{"compound": "wurtzite GaN", "space_group": "P63mc", "system": "Ti on Ga's site", "method": "DD-RSH-CAM", "remark": "a further charge may be stable; this method missed its lab check", "upper limit of the stable charge-state range [e]": 1, "lowest stable defect charge state [e]": 0.00}
{"compound": "monoclinic ZrO2", "system": "Ta_i", "method": "hybrid DFT (HSE06)", "remark": "a lower state may be missing; a further charge may be stable; this method missed its lab check", "upper limit of the stable charge-state range [e]": 5, "lowest stable defect charge state [e]": 0.00}
{"compound": "zinc blende Ge0.5Si0.5", "system": "Pd_Si", "method": "DD-RSH-CAM", "remark": "a further charge may be stable", "upper limit of the stable charge-state range [e]": 0.00, "lowest stable defect charge state [e]": -1}
{"compound": "diamond cubic Si", "system": "C_i", "method": "hybrid DFT (HSE06)", "remark": "a lower state may be missing; this method missed its lab check", "upper limit of the stable charge-state range [e]": 1}
{"compound": "α-SnO", "system": "As_O", "method": "r²SCAN+rVV10 with HSE06 band edges", "remark": "this method missed its lab check", "upper limit of the stable charge-state range [e]": 0.00, "lowest stable defect charge state [e]": -1}
{"compound": "zinc-blende BP", "space_group": "F-43m", "system": "interstitial Ti", "method": "hybrid DFT (HSE06)", "remark": "a lower state may be missing; this method missed its lab check", "upper limit of the stable charge-state range [e]": 2, "lowest stable defect charge state [e]": -1}
{"compound": "ordered In0.125Al0.875N", "space_group": "No. 8", "system": "Ta_In, alloy with ordered site occupancies", "method": "r²SCAN with HSE06 band edges", "upper limit of the stable charge-state range [e]": 2, "lowest stable defect charge state [e]": 0.00}
{"compound": "B-Nb2O5", "space_group": "No. 15", "system": "Cu_i", "method": "r²SCAN with HSE06 band edges", "remark": "a lower state may be missing; the carriers may be the host's own; a charge may not be stable", "upper limit of the stable charge-state range [e]": 5}
{"compound": "YAl3N4", "space_group": "No. 8", "system": "As_N, ordered-alloy cell, site 2a, Al coordination number 4, mean interatomic distance to these Al atoms 2.02 Å", "method": "hybrid DFT (HSE06)", "remark": "a lower state may be missing; a charge may not be stable; a further charge may be stable; the carriers may be the host's own", "upper limit of the stable charge-state range [e]": 4}
{"compound": "3C-SiC", "space_group": "F-43m", "system": "La on C's site", "method": "r²SCAN with HSE06 band edges", "remark": "a charge may not be stable; this method missed its lab check", "upper limit of the stable charge-state range [e]": 5}
{"compound": "HfZrO4", "space_group": "P-1", "system": "Zn on Zr's site, an ordered alloy", "method": "r²SCAN with HSE06 band edges", "remark": "a further charge may be stable", "upper limit of the stable charge-state range [e]": 0.00, "lowest stable defect charge state [e]": -2}
{"compound": "zinc-blende InP", "space_group": "F-43m", "system": "vanadium (V, which isn't a vacancy) on In's site", "method": "r²SCAN+rVV10 with HSE06 band edges", "remark": "a charge may not be stable; this method missed its lab check", "upper limit of the stable charge-state range [e]": 1, "lowest stable defect charge state [e]": 0.00}
{"compound": "ScAl7N8", "space_group": "Cm", "system": "interstitial Mo, an ordered alloy", "method": "DD-RSH-CAM", "remark": "a lower state may be missing; a further charge may be stable; this method missed its lab check", "upper limit of the stable charge-state range [e]": 5, "lowest stable defect charge state [e]": 0.00}
{"compound": "ordered Ge0.25Si0.75", "space_group": "No. 115", "system": "B_Si, ordered alloy, Wyckoff 1c, site NN: 4 Si, d_avg = 2.36 Å", "method": "hybrid DFT (HSE06)", "remark": "this method missed its lab check", "upper limit of the stable charge-state range [e]": 0.00, "lowest stable defect charge state [e]": -1}
{"compound": "zinc-blende CdS", "space_group": "F-43m", "system": "Ta on Cd's site", "method": "DD-RSH-CAM", "remark": "a further charge may be stable", "upper limit of the stable charge-state range [e]": 3, "lowest stable defect charge state [e]": 0.00}
{"compound": "cristobalite-like GeSe2", "space_group": "No. 122", "system": "F_Se", "method": "DD-RSH-CAM", "remark": "this method missed its lab check", "upper limit of the stable charge-state range [e]": 1, "lowest stable defect charge state [e]": -1}